DFT results

HSE06 hybrid DFT run on Rb₃Ta₃W₁₃S₃₂ (space group P6̄) finished: calculated band gap Eg = 2.18 eV
HSE06 hybrid DFT run on Gd3SiON3H2 (space group Cmc21) finished: calculated band gap Eg = 2.46 eV